## Co2Fe5Pd (No. 160)
EAM (force field) results
elastic modulus C44: 58.84 GPa
Poisson's ratio (Hill): 0.335
longitudinal sound speed in the polycrystalline material: 5.643 km s⁻¹
aggregate shear-wave velocity VS: 2.812 km s⁻¹
Debye characteristic temperature from elastic data: 411.8 K

## C4H4Br2HgN2 (No. 15)
HSE06+D3(BJ) results
remark: doubtful
hole conductivity effective mass (directional harmonic mean): 0.888 m_e

## ordered Mg0.2Zn0.8Se0.8Te0.2 (No. 44), (001)-plane biaxial strain: -1.2%
r2SCAN results
computed lowest direct bandgap: 1.709 eV

## C10H4F3NO2S (No. 14), at 2 GPa
optB88-vdW results
remark: doubtful
conduction-band effective mass: 7.91 m_e